Relaxed structures from a DFT study of Mn on Ga's site next to S on N's site in GaN (P63mc)

They can include metastable forms and reference structures, such as a clean host or a free molecule. Learned potentials proposed many of the starting structures, and made any amorphous part.

A periodic cell (Ga149MnN149S, net moment 5 μB), relaxed in DD-r2SCAN (18.4% exact exchange):
300
Lattice="15.8551 0 0 -7.9275 13.7309 0 0 0 15.4707" pbc="T T T"
Ga 6.389 1.837 0.004
Ga 9.505 1.833 0.001
Ga 4.783 4.62 0.002
Ga 7.935 4.581 0.001
Ga -3.177 7.329 0.001
Ga 3.173 7.335 0
Ga 6.345 7.321 0.001
Ga 9.513 7.314 0
Ga -4.738 10.025 0.004
Ga 7.903 10.024 0.002
Ga -1.584 10.069 -0.001
Ga 4.747 10.061 0
Ga -3.171 12.815 0.009
Ga 0.001 12.813 -0.001
Mn -0.317 2.013 0.129
Ga 3.389 1.962 0.095
Ga -6.348 12.561 0.095
N 6.35 1.832 1.949
N 9.511 1.832 1.946
N 12.679 1.826 1.945
N -1.585 4.583 1.945
N 4.762 4.583 1.948
N 7.93 4.578 1.945
N 11.099 4.576 1.943
N -3.174 7.324 1.946
N -0.001 7.325 1.941
N 3.175 7.326 1.946
N 6.345 7.321 1.946
N 9.513 7.32 1.945
N -4.754 10.061 1.949
N -1.587 10.069 1.944
N 1.585 10.07 1.944
N 4.756 10.064 1.946
N 7.925 10.061 1.948
N -0.001 12.816 1.944
N 3.169 12.814 1.941
N 3.203 1.845 1.993
N 1.589 4.581 1.951
N -6.339 12.78 1.993
N -3.173 12.816 1.953
N 6.34 12.81 1.951
N -0.009 1.836 2.123
Ga 1.583 0.917 2.589
Ga 4.779 0.909 2.61
Ga 7.934 0.914 2.584
Ga 11.097 0.914 2.578
Ga 14.259 0.906 2.617
Ga 0.002 3.675 2.617
Ga 3.172 3.686 2.606
Ga 6.347 3.665 2.582
Ga 9.516 3.662 2.579
Ga 12.689 3.659 2.572
Ga -1.586 6.41 2.578
Ga 1.586 6.413 2.576
Ga 4.758 6.414 2.583
Ga 7.929 6.407 2.581
Ga 11.1 6.405 2.579
Ga -3.167 9.148 2.584
Ga 6.337 9.149 2.583
Ga 9.512 9.148 2.582
Ga 0.001 9.154 2.577
Ga 3.169 9.155 2.58
Ga -4.74 11.883 2.61
Ga -1.581 11.897 2.579
Ga 1.586 11.899 2.577
Ga 4.752 11.897 2.576
Ga 7.907 11.887 2.606
N 1.602 0.906 4.541
N 4.767 0.912 4.543
N 7.929 0.914 4.526
N 11.093 0.914 4.523
N 3.173 3.668 4.542
N 6.344 3.662 4.525
N 9.513 3.661 4.523
N 12.683 3.662 4.521
N -1.587 6.413 4.523
N 1.587 6.415 4.522
N 4.757 6.41 4.525
N 7.927 6.408 4.524
N 11.098 6.408 4.523
N -3.169 9.153 4.526
N 0 9.155 4.522
N 3.169 9.155 4.524
N 6.34 9.152 4.525
N 9.513 9.151 4.525
N -4.749 11.893 4.543
N -1.583 11.898 4.523
N 1.584 11.899 4.522
N 4.751 11.895 4.522
N 7.923 11.895 4.542
N 14.252 0.904 4.56
N 0.001 3.682 4.56
Ga 0 1.83 5.139
Ga 3.175 1.831 5.165
Ga 6.351 1.834 5.163
Ga 9.513 1.831 5.157
Ga 12.674 1.833 5.162
Ga -1.593 4.584 5.162
Ga 1.587 4.59 5.168
Ga 4.763 4.582 5.161
Ga 7.93 4.578 5.158
Ga 11.099 4.576 5.154
Ga -3.172 7.322 5.157
Ga -0.001 7.325 5.155
Ga 3.171 7.326 5.157
Ga 6.343 7.323 5.159
Ga 9.513 7.32 5.158
Ga -4.755 10.06 5.163
Ga -1.584 10.068 5.158
Ga 1.584 10.07 5.156
Ga 4.753 10.068 5.157
Ga 7.926 10.061 5.161
Ga -6.34 12.811 5.165
Ga -3.163 12.811 5.166
Ga 0.002 12.814 5.158
Ga 3.169 12.814 5.155
Ga 6.331 12.808 5.168
N -0.002 1.831 7.096
N 3.175 1.833 7.11
N 6.347 1.834 7.103
N 9.511 1.832 7.1
N 12.674 1.835 7.102
N -1.594 4.583 7.102
N 1.589 4.586 7.105
N 4.763 4.582 7.101
N 7.928 4.578 7.101
N 11.095 4.579 7.097
N -3.173 7.324 7.1
N -0.001 7.326 7.099
N 3.172 7.325 7.101
N 6.342 7.323 7.102
N 9.512 7.322 7.101
N -4.757 10.063 7.103
N -1.586 10.07 7.103
N 1.584 10.07 7.101
N 4.755 10.067 7.101
N 7.927 10.061 7.101
N -6.342 12.811 7.11
N -3.166 12.812 7.104
N -0.001 12.815 7.103
N 3.168 12.815 7.099
N 6.335 12.808 7.105
Ga 1.582 0.917 7.726
Ga 4.765 0.913 7.726
Ga 7.93 0.915 7.736
Ga 11.094 0.914 7.734
Ga 14.261 0.914 7.715
Ga -0.003 3.669 7.715
Ga 3.174 3.672 7.723
Ga 6.345 3.664 7.736
Ga 9.513 3.662 7.734
Ga 12.679 3.664 7.732
Ga -1.587 6.412 7.734
Ga 1.585 6.415 7.736
Ga 4.756 6.411 7.735
Ga 7.928 6.407 7.735
Ga 11.098 6.407 7.734
Ga 9.512 9.15 7.736
Ga -3.17 9.152 7.736
Ga 0 9.154 7.736
Ga 3.169 9.155 7.735
Ga 6.339 9.152 7.735
Ga -4.751 11.894 7.726
Ga -1.583 11.898 7.739
Ga 1.585 11.9 7.736
Ga 4.75 11.897 7.736
Ga 7.92 11.892 7.723
N 1.583 0.917 9.682
N 4.769 0.91 9.667
N 7.928 0.914 9.68
N 11.09 0.912 9.675
N 14.252 0.91 9.656
N -0.004 3.679 9.656
N 3.176 3.677 9.662
N 6.343 3.663 9.68
N 9.511 3.662 9.677
N 12.678 3.664 9.671
N -1.587 6.416 9.675
N 1.584 6.415 9.677
N 4.756 6.412 9.678
N 7.927 6.408 9.679
N 11.097 6.408 9.677
N -3.17 9.154 9.68
N -0.001 9.156 9.68
N 3.168 9.155 9.678
N 6.338 9.152 9.678
N 9.512 9.152 9.68
N -4.746 11.891 9.667
N -1.586 11.9 9.683
N 1.583 11.9 9.68
N 4.749 11.897 9.677
N 7.916 11.888 9.662
Ga 3.195 1.849 10.257
Ga 6.347 1.833 10.311
Ga 9.512 1.832 10.311
Ga 12.673 1.833 10.301
Ga -0.035 1.85 10.258
Ga -1.594 4.585 10.301
Ga 1.585 4.583 10.3
Ga 4.76 4.583 10.311
Ga 7.929 4.578 10.313
Ga 11.097 4.578 10.312
Ga -3.173 7.323 10.311
Ga -0.002 7.325 10.314
Ga 3.169 7.326 10.313
Ga 6.342 7.323 10.311
Ga 9.513 7.321 10.313
Ga -4.756 10.064 10.311
Ga -1.586 10.069 10.314
Ga 1.584 10.07 10.313
Ga 4.753 10.069 10.313
Ga 7.923 10.063 10.311
Ga -6.346 12.785 10.257
Ga -3.171 12.815 10.312
Ga 0 12.815 10.314
Ga 3.168 12.815 10.314
Ga 6.337 12.812 10.3
N 12.667 1.837 12.237
N -0.041 1.854 12.196
N 3.198 1.851 12.2
N -1.6 4.588 12.237
N 1.595 4.581 12.24
N -6.346 12.781 12.2
N 6.343 12.805 12.24
N 6.343 1.834 12.256
N 9.507 1.833 12.253
N 4.762 4.582 12.255
N 7.928 4.578 12.257
N 11.094 4.579 12.255
N -3.176 7.326 12.253
N -0.001 7.324 12.257
N 3.171 7.326 12.255
N 6.343 7.322 12.254
N 9.512 7.322 12.257
N -4.759 10.067 12.256
N -1.588 10.072 12.259
N 1.583 10.07 12.257
N 4.754 10.067 12.255
N 7.926 10.062 12.255
N -3.179 12.82 12.262
N -0.004 12.816 12.259
N 3.169 12.815 12.257
Ga 1.575 0.921 12.58
Ga 4.758 0.921 12.885
Ga 7.929 0.916 12.888
Ga 11.093 0.917 12.888
Ga 14.244 0.908 12.88
Ga -0.007 3.687 12.88
Ga 3.173 3.672 12.881
Ga 6.344 3.665 12.891
Ga 9.513 3.662 12.89
Ga 12.683 3.662 12.885
Ga -1.59 6.411 12.888
Ga 1.586 6.409 12.893
Ga 4.756 6.414 12.887
Ga 7.927 6.408 12.89
Ga 11.098 6.407 12.89
Ga 9.511 9.15 12.891
Ga -3.171 9.152 12.888
Ga -0.001 9.155 12.892
Ga 3.169 9.155 12.891
Ga 6.337 9.151 12.887
Ga -4.761 11.895 12.885
Ga -1.588 11.901 12.894
Ga 1.584 11.9 12.892
Ga 4.755 11.899 12.893
Ga 7.919 11.893 12.881
N 14.115 0.838 14.778
S 1.575 0.921 14.819
N 4.811 0.921 14.838
N 7.937 0.91 14.832
N 11.054 0.909 14.83
N 3.203 3.712 14.834
N 6.349 3.667 14.839
N 9.511 3.663 14.836
N 12.679 3.664 14.833
N -0.011 3.833 14.778
N -1.602 6.449 14.83
N 1.6 6.435 14.836
N 4.763 6.428 14.832
N 7.927 6.408 14.835
N 11.096 6.408 14.836
N -3.162 9.148 14.832
N 6.327 9.138 14.832
N 9.511 9.144 14.839
N -0.001 9.161 14.835
N 3.166 9.157 14.835
N 7.9 11.847 14.834
N -4.734 11.85 14.838
N -1.59 11.902 14.839
N 1.579 11.897 14.835
N 4.739 11.874 14.836
Ga 12.634 1.817 15.46
Ga -1.599 4.627 15.46
Ga 1.578 4.6 15.469
Ga 11.098 4.577 15.468
Ga 0.001 7.328 15.464
Ga 1.584 10.07 15.469
Ga 3.167 12.812 15.464
Ga 6.318 12.81 15.469

A periodic cell (Ga149MnN149S, charge +2, net moment 3 μB), relaxed in r2SCAN:
300
Lattice="15.919 0 0 -7.9595 13.7863 0 0 0 15.5531" pbc="T T T"
Ga 3.184 1.843 0
Ga 12.734 1.843 0
Ga -1.629 4.647 0.016
Ga 1.628 4.647 0.016
Ga 4.782 4.596 0.002
Ga 7.959 4.592 -0.001
Ga 11.136 4.596 0.002
Ga 6.369 7.343 -0.001
Ga 9.549 7.343 -0.001
Ga -0.001 7.373 0.002
Ga 7.959 10.083 0.001
Ga -3.184 12.861 -0.001
Ga 3.182 12.861 -0.001
S -0.001 1.877 1.742
N 3.23 1.84 1.95
N 6.381 1.843 1.946
N 9.537 1.843 1.946
N 12.688 1.84 1.95
N -3.201 7.369 1.948
N 3.2 7.369 1.948
N -4.776 10.093 1.947
N 4.775 10.093 1.947
N -6.347 12.819 1.95
N 6.346 12.819 1.95
N 4.774 4.594 1.954
N 7.959 4.595 1.951
N 11.144 4.594 1.954
N -1.623 4.655 1.96
N 1.621 4.655 1.96
N 6.369 7.348 1.951
N 9.548 7.348 1.951
N -0.001 7.366 1.956
N -1.595 10.113 1.951
N 1.593 10.113 1.951
N 7.959 10.104 1.953
N -3.182 12.865 1.954
N -0.001 12.869 1.951
N 3.181 12.865 1.954
Ga 4.827 0.913 2.597
Ga 7.959 0.917 2.594
Ga 11.091 0.913 2.597
Ga 3.195 3.686 2.61
Ga 6.372 3.679 2.594
Ga 9.546 3.679 2.594
Ga 12.722 3.686 2.61
Ga 4.781 6.436 2.595
Ga 7.959 6.431 2.593
Ga 11.136 6.436 2.595
Ga -1.616 6.498 2.606
Ga 1.615 6.498 2.606
Ga -3.184 9.197 2.596
Ga -0.001 9.208 2.595
Ga 3.183 9.197 2.596
Ga 6.368 9.18 2.594
Ga 9.55 9.18 2.594
Ga -4.745 11.904 2.599
Ga -1.585 11.946 2.594
Ga 1.584 11.946 2.594
Ga 4.744 11.904 2.599
Ga 7.959 11.927 2.607
Ga 1.814 0.786 2.663
Ga 14.104 0.786 2.663
Ga -0.001 3.96 2.68
N 4.777 0.92 4.547
N 7.959 0.92 4.544
N 11.141 0.92 4.547
N 6.367 3.676 4.545
N 9.551 3.676 4.545
N 4.774 6.434 4.545
N 7.959 6.432 4.545
N 11.144 6.434 4.545
N -3.184 9.194 4.546
N -0.001 9.197 4.546
N 3.183 9.194 4.546
N 6.366 9.189 4.545
N 9.552 9.189 4.545
N -4.775 11.947 4.548
N 4.774 11.947 4.548
N -1.592 11.95 4.544
N 1.591 11.95 4.544
N 1.602 0.913 4.558
N 14.316 0.913 4.558
N -0.001 3.702 4.571
N 3.18 3.677 4.554
N 12.737 3.677 4.554
N -1.594 6.443 4.553
N 1.593 6.443 4.553
N 7.959 11.948 4.552
Ga -0.001 1.843 5.177
Ga 3.203 1.848 5.21
Ga 6.373 1.841 5.191
Ga 9.545 1.841 5.191
Ga 12.715 1.848 5.21
Ga -1.613 4.616 5.215
Ga 1.611 4.616 5.215
Ga 4.784 4.601 5.189
Ga 7.959 4.596 5.187
Ga 11.134 4.601 5.189
Ga -3.192 7.361 5.193
Ga -0.001 7.365 5.194
Ga 3.191 7.361 5.193
Ga 6.369 7.351 5.187
Ga 9.549 7.351 5.187
Ga -4.776 10.104 5.191
Ga -1.593 10.114 5.188
Ga 1.591 10.114 5.188
Ga 4.775 10.104 5.191
Ga 7.959 10.098 5.188
Ga -6.366 12.845 5.209
Ga 6.365 12.845 5.209
Ga -3.179 12.865 5.19
Ga -0.001 12.868 5.187
Ga 3.178 12.865 5.19
N -0.001 1.841 7.128
N 6.367 1.839 7.14
N 9.551 1.839 7.14
N 4.776 4.596 7.139
N 7.959 4.594 7.138
N 11.141 4.596 7.139
N -3.187 7.355 7.141
N -0.001 7.357 7.142
N 3.185 7.355 7.141
N 6.367 7.351 7.137
N 9.55 7.351 7.137
N -4.778 10.109 7.139
N -1.593 10.112 7.138
N 1.592 10.112 7.138
N 4.776 10.109 7.139
N 7.959 10.107 7.136
N -6.369 12.868 7.15
N -3.184 12.868 7.138
N -0.001 12.869 7.138
N 3.183 12.868 7.138
N 6.367 12.868 7.15
N 3.183 1.839 7.151
N 12.735 1.839 7.151
N -1.594 4.599 7.155
N 1.593 4.599 7.155
Ga 1.59 0.92 7.783
Ga 4.782 0.916 7.781
Ga 7.959 0.918 7.779
Ga 11.136 0.916 7.781
Ga 14.328 0.92 7.783
Ga -0.001 3.679 7.783
Ga 3.191 3.681 7.784
Ga 6.369 3.677 7.779
Ga 9.548 3.677 7.779
Ga 12.727 3.681 7.784
Ga -1.594 6.446 7.782
Ga 1.592 6.446 7.782
Ga 4.777 6.435 7.779
Ga 7.959 6.432 7.777
Ga 11.14 6.435 7.779
Ga -3.184 9.194 7.779
Ga -0.001 9.197 7.779
Ga 3.183 9.194 7.779
Ga 6.367 9.187 7.777
Ga 9.551 9.187 7.777
Ga -4.77 11.944 7.779
Ga -1.59 11.948 7.777
Ga 1.589 11.948 7.777
Ga 4.768 11.944 7.779
Ga 7.959 11.938 7.779
N 1.586 0.92 9.747
N 4.776 0.918 9.732
N 7.959 0.919 9.731
N 11.142 0.918 9.732
N 14.331 0.92 9.747
N -0.001 3.677 9.746
N 3.186 3.677 9.734
N 6.367 3.675 9.732
N 9.551 3.675 9.732
N 12.731 3.677 9.734
N -1.593 6.441 9.732
N 1.591 6.441 9.732
N 4.775 6.432 9.731
N 7.959 6.431 9.729
N 11.143 6.432 9.731
N -3.184 9.192 9.73
N -0.001 9.194 9.73
N 3.183 9.192 9.73
N 6.366 9.187 9.729
N 9.551 9.187 9.729
N -4.773 11.945 9.728
N -1.592 11.949 9.729
N 1.591 11.949 9.729
N 4.772 11.945 9.728
N 7.959 11.939 9.727
Ga -0.001 1.843 10.368
Ga 3.193 1.841 10.359
Ga 6.37 1.838 10.367
Ga 9.548 1.838 10.367
Ga 12.724 1.841 10.359
Ga -1.605 4.608 10.353
Ga 1.603 4.608 10.353
Ga 4.781 4.598 10.37
Ga 7.959 4.595 10.368
Ga 11.136 4.598 10.37
Ga 6.368 7.349 10.367
Ga 9.549 7.349 10.367
Ga -3.189 7.357 10.367
Ga -0.001 7.361 10.367
Ga 3.188 7.357 10.367
Ga -4.777 10.105 10.365
Ga -1.593 10.112 10.367
Ga 1.591 10.112 10.367
Ga 4.775 10.105 10.365
Ga 7.959 10.098 10.366
Ga -6.367 12.85 10.352
Ga 6.366 12.85 10.352
Ga -3.182 12.864 10.366
Ga -0.001 12.867 10.367
Ga 3.18 12.864 10.366
N 3.189 1.84 12.32
N 6.367 1.837 12.323
N 9.551 1.837 12.323
N 12.728 1.84 12.32
N -1.608 4.613 12.313
N 1.607 4.613 12.313
N 4.774 4.592 12.325
N 7.959 4.592 12.322
N 11.144 4.592 12.325
N 6.367 7.346 12.321
N 9.55 7.346 12.321
N -3.189 7.356 12.32
N -0.001 7.358 12.322
N 3.188 7.356 12.32
N -4.778 10.104 12.319
N -1.593 10.112 12.32
N 1.592 10.112 12.32
N 4.777 10.104 12.319
N 7.959 10.098 12.32
N -6.369 12.842 12.307
N 6.368 12.842 12.307
N -3.186 12.866 12.321
N -0.001 12.867 12.32
N 3.185 12.866 12.321
N -0.001 1.848 12.394
Ga 1.629 0.878 12.892
Ga 14.289 0.878 12.892
Ga -0.001 3.747 12.88
Ga 4.785 0.913 12.954
Ga 7.959 0.916 12.955
Ga 11.133 0.913 12.954
Ga 3.188 3.68 12.957
Ga 6.369 3.675 12.958
Ga 9.548 3.675 12.958
Ga 12.729 3.68 12.957
Ga 4.777 6.433 12.959
Ga 7.959 6.429 12.958
Ga 11.141 6.433 12.959
Ga -1.598 6.456 12.954
Ga 1.597 6.456 12.954
Ga -3.184 9.194 12.955
Ga -0.001 9.2 12.958
Ga 3.182 9.194 12.955
Ga 6.366 9.181 12.957
Ga 9.552 9.181 12.957
Ga -4.767 11.933 12.953
Ga -1.59 11.948 12.957
Ga 1.589 11.948 12.957
Ga 4.766 11.933 12.953
Ga 7.959 11.926 12.953
N 1.561 0.872 14.874
N 4.758 0.917 14.911
N 7.959 0.918 14.91
N 11.16 0.917 14.911
N 14.356 0.872 14.874
N -0.001 3.747 14.883
N 3.167 3.673 14.92
N 6.363 3.673 14.913
N 9.554 3.673 14.913
N 12.751 3.673 14.92
N 4.771 6.428 14.914
N 7.959 6.427 14.912
N 11.146 6.428 14.914
N -1.593 6.453 14.911
N 1.592 6.453 14.911
N -3.182 9.195 14.908
N -0.001 9.2 14.912
N 3.181 9.195 14.908
N 6.365 9.181 14.912
N 9.553 9.181 14.912
N -4.774 11.94 14.909
N 4.772 11.94 14.909
N 7.959 11.926 14.913
N -1.594 11.953 14.912
N 1.592 11.953 14.912
Mn -0.001 1.915 15.074
Ga 6.368 1.838 15.548
Ga 9.549 1.838 15.548
Ga -4.776 10.097 15.548
Ga 4.775 10.097 15.548
Ga -6.371 12.818 15.549
Ga 6.369 12.818 15.549
Ga -3.196 7.367 15.55
Ga 3.194 7.367 15.55
Ga -1.593 10.116 15.551
Ga 1.592 10.116 15.551
Ga -0.001 12.867 15.551

A periodic cell (Ga149MnN149S, charge +1, net moment 4 μB), relaxed in r2SCAN:
300
Lattice="15.919 0 0 -7.9595 13.7863 0 0 0 15.5531" pbc="T T T"
Ga 3.196 1.821 0.002
Ga -1.628 4.642 -0.001
Ga 1.583 4.615 0.002
Ga 4.766 4.59 0
Ga 7.951 4.595 -0.001
Ga 11.131 4.599 -0.001
Ga 6.362 7.347 -0.001
Ga 9.543 7.348 -0.001
Ga 7.956 10.099 -0.001
Ga -6.346 12.814 -0.001
N 6.387 1.843 1.948
N 9.538 1.845 1.947
N 12.69 1.841 1.948
S 0.026 1.854 1.866
N -3.202 7.367 1.949
N 3.197 7.368 1.948
N -4.773 10.088 1.949
N 4.774 10.096 1.947
N 6.348 12.828 1.948
N 3.24 1.832 1.957
N 1.614 4.648 1.957
N 4.771 4.593 1.954
N 7.955 4.597 1.951
N 11.14 4.597 1.954
N -1.623 4.652 1.957
N 6.366 7.349 1.951
N 9.545 7.349 1.952
N -0.002 7.363 1.955
N -1.592 10.11 1.952
N 1.594 10.113 1.951
N 7.958 10.107 1.954
N -6.335 12.813 1.957
N -3.176 12.861 1.955
N 0.003 12.868 1.951
N 3.182 12.867 1.952
Ga 4.831 0.911 2.598
Ga 7.963 0.918 2.593
Ga 11.099 0.918 2.592
Ga 3.187 3.679 2.604
Ga 6.369 3.679 2.592
Ga 9.545 3.68 2.592
Ga 12.725 3.684 2.602
Ga 4.778 6.434 2.592
Ga 7.956 6.432 2.593
Ga 11.135 6.436 2.593
Ga -1.617 6.488 2.6
Ga 1.612 6.487 2.598
Ga -3.182 9.192 2.596
Ga 0.001 9.203 2.593
Ga 3.184 9.196 2.593
Ga 6.367 9.184 2.592
Ga 9.549 9.183 2.593
Ga -4.742 11.9 2.6
Ga -1.581 11.944 2.593
Ga 1.589 11.947 2.592
Ga 4.752 11.911 2.592
Ga 7.961 11.936 2.602
Ga 1.818 0.783 2.689
Ga 14.118 0.799 2.672
Ga -0.005 3.941 2.689
N 4.784 0.917 4.549
N 7.961 0.918 4.545
N 11.14 0.92 4.545
N 6.366 3.675 4.545
N 9.549 3.676 4.544
N 1.594 6.443 4.549
N 4.774 6.434 4.545
N 7.957 6.433 4.545
N 11.142 6.435 4.545
N -3.182 9.193 4.547
N 0.001 9.195 4.545
N 3.184 9.194 4.545
N 6.366 9.189 4.544
N 9.552 9.189 4.545
N -1.588 11.948 4.545
N 1.593 11.949 4.544
N 4.775 11.945 4.545
N 1.621 0.901 4.591
N 14.307 0.908 4.578
N -0.001 3.711 4.591
N 3.18 3.675 4.553
N 12.735 3.678 4.552
N -1.595 6.444 4.551
N -4.769 11.941 4.551
N 7.961 11.948 4.552
Ga 0.003 1.841 5.17
Ga 3.21 1.845 5.216
Ga 6.376 1.84 5.19
Ga 9.547 1.841 5.188
Ga 12.715 1.847 5.21
Ga -1.613 4.615 5.216
Ga 1.611 4.615 5.216
Ga 4.781 4.599 5.187
Ga 7.958 4.596 5.186
Ga 11.135 4.6 5.185
Ga -3.191 7.359 5.191
Ga 0 7.362 5.19
Ga 3.189 7.36 5.19
Ga 6.367 7.351 5.186
Ga 9.548 7.351 5.186
Ga -4.774 10.101 5.191
Ga -1.59 10.111 5.188
Ga 1.593 10.113 5.187
Ga 4.775 10.106 5.188
Ga 7.959 10.101 5.185
Ga -6.361 12.84 5.216
Ga 6.365 12.846 5.21
Ga -3.176 12.863 5.19
Ga 0.002 12.867 5.187
Ga 3.181 12.866 5.186
N 0.001 1.839 7.125
N 6.37 1.839 7.14
N 9.55 1.839 7.138
N 4.777 4.597 7.138
N 7.957 4.595 7.137
N 11.138 4.597 7.136
N -3.188 7.354 7.139
N 0 7.356 7.139
N 3.185 7.355 7.14
N 6.366 7.352 7.137
N 9.549 7.352 7.137
N -4.777 10.106 7.139
N -1.592 10.11 7.139
N 1.593 10.111 7.138
N 4.776 10.109 7.138
N 7.958 10.105 7.136
N -3.182 12.866 7.139
N 0.001 12.868 7.138
N 3.184 12.868 7.136
N 3.19 1.84 7.155
N 12.731 1.841 7.15
N -1.598 4.601 7.155
N 1.596 4.601 7.155
N -6.366 12.86 7.155
N 6.367 12.864 7.15
Ga 1.593 0.918 7.776
Ga 4.784 0.915 7.783
Ga 7.961 0.918 7.779
Ga 11.137 0.916 7.78
Ga 14.328 0.92 7.776
Ga -0.001 3.678 7.776
Ga 3.191 3.681 7.785
Ga 6.368 3.677 7.779
Ga 9.548 3.677 7.778
Ga 12.725 3.682 7.781
Ga -1.594 6.445 7.781
Ga 1.592 6.444 7.783
Ga 4.776 6.434 7.779
Ga 7.957 6.433 7.777
Ga 11.139 6.435 7.778
Ga -3.183 9.192 7.779
Ga 0.001 9.195 7.779
Ga 3.183 9.193 7.779
Ga 6.366 9.188 7.778
Ga 9.55 9.187 7.778
Ga -4.767 11.941 7.781
Ga -1.589 11.947 7.779
Ga 1.591 11.948 7.777
Ga 4.77 11.944 7.78
Ga 7.958 11.937 7.781
N 1.593 0.916 9.731
N 4.781 0.915 9.731
N 7.96 0.919 9.73
N 11.139 0.917 9.728
N 14.328 0.92 9.731
N -0.003 3.679 9.731
N 3.186 3.678 9.732
N 6.365 3.676 9.732
N 9.548 3.677 9.73
N 12.726 3.68 9.726
N -1.594 6.443 9.728
N 1.591 6.44 9.731
N 4.773 6.432 9.732
N 7.956 6.432 9.73
N 11.14 6.434 9.729
N -3.183 9.192 9.729
N 0 9.194 9.73
N 3.183 9.192 9.73
N 6.365 9.188 9.73
N 9.55 9.189 9.729
N -4.769 11.942 9.728
N -1.59 11.948 9.73
N 1.592 11.949 9.729
N 4.772 11.946 9.728
N 7.958 11.939 9.726
Ga -1.605 4.606 10.348
Ga -6.366 12.851 10.348
Ga 0.003 1.84 10.36
Ga 3.192 1.839 10.355
Ga 6.37 1.838 10.369
Ga 9.549 1.839 10.368
Ga 12.727 1.843 10.353
Ga 1.596 4.603 10.355
Ga 4.777 4.596 10.373
Ga 7.956 4.595 10.369
Ga 11.135 4.598 10.369
Ga -3.189 7.356 10.367
Ga -0.002 7.358 10.369
Ga 3.185 7.356 10.369
Ga 6.366 7.351 10.369
Ga 9.548 7.351 10.368
Ga -4.776 10.104 10.367
Ga -1.592 10.11 10.368
Ga 1.592 10.112 10.368
Ga 4.775 10.108 10.368
Ga 7.958 10.102 10.369
Ga -3.18 12.863 10.369
Ga 0.001 12.867 10.368
Ga 3.182 12.867 10.368
Ga 6.367 12.858 10.353
N 0.007 1.843 12.335
N 3.196 1.839 12.309
N 6.369 1.837 12.322
N 9.55 1.839 12.321
N 12.723 1.848 12.304
N -1.618 4.614 12.296
N 1.598 4.607 12.309
N 4.769 4.592 12.327
N 7.953 4.594 12.322
N 11.135 4.597 12.322
N 6.363 7.349 12.322
N 9.545 7.35 12.321
N -3.193 7.356 12.319
N -0.003 7.356 12.322
N 3.183 7.355 12.322
N -4.778 10.101 12.319
N -1.592 10.11 12.321
N 1.592 10.112 12.321
N 4.775 10.108 12.321
N 7.957 10.103 12.322
N -6.365 12.836 12.296
N -3.183 12.864 12.322
N 0.001 12.867 12.321
N 3.186 12.869 12.321
N 6.369 12.852 12.304
Ga 1.629 0.878 12.891
Ga 14.298 0.903 12.901
Ga -0.018 3.73 12.891
Ga 4.784 0.914 12.956
Ga 7.961 0.917 12.957
Ga 11.139 0.92 12.955
Ga 3.178 3.673 12.957
Ga 6.364 3.675 12.96
Ga 9.545 3.677 12.959
Ga 12.726 3.682 12.953
Ga -1.602 6.448 12.956
Ga 1.591 6.444 12.956
Ga 4.772 6.432 12.96
Ga 7.955 6.431 12.959
Ga 11.137 6.435 12.959
Ga -3.184 9.191 12.956
Ga 0 9.196 12.959
Ga 3.183 9.194 12.957
Ga 6.365 9.186 12.959
Ga 9.549 9.185 12.959
Ga -4.768 11.933 12.956
Ga -1.588 11.947 12.959
Ga 1.593 11.949 12.959
Ga 4.774 11.944 12.955
Ga 7.96 11.938 12.953
N 14.317 0.913 14.848
N 1.648 0.822 14.852
N 4.78 0.912 14.912
N 7.962 0.918 14.91
N 11.149 0.924 14.911
N 3.158 3.662 14.921
N 6.357 3.674 14.915
N 9.544 3.677 14.913
N 12.73 3.685 14.914
N -0.056 3.774 14.852
N 1.587 6.442 14.912
N 4.768 6.427 14.915
N 7.953 6.43 14.912
N 11.137 6.435 14.914
N -1.607 6.465 14.91
N -3.18 9.193 14.908
N 0.003 9.198 14.912
N 3.184 9.194 14.91
N 6.364 9.185 14.913
N 9.549 9.185 14.914
N -4.757 11.921 14.91
N -1.585 11.948 14.912
N 7.964 11.94 14.914
N 1.598 11.952 14.912
N 4.782 11.952 14.911
Mn 0.087 1.889 15.097
Ga 6.374 1.837 15.549
Ga 9.551 1.841 15.547
Ga 12.745 1.846 15.538
Ga -3.198 7.366 15.549
Ga 3.186 7.36 15.549
Ga -4.772 10.091 15.549
Ga 4.777 10.109 15.547
Ga 3.188 12.87 15.548
Ga 6.379 12.873 15.538
Ga -0.006 7.365 15.551
Ga -1.591 10.111 15.55
Ga 1.594 10.115 15.55
Ga -3.177 12.856 15.551
Ga 0.005 12.867 15.55
